Calculated properties

| Crystal | Space group | System | Method | E_form [eV] |
|---|---|---|---|---|
| MgPb3S4 | R-3m | neutral S vacancy (next to 6 Pb), 32-atom cell, from the pure elements | MACE-MPA-0 (machine-learned potential) | 1.85 |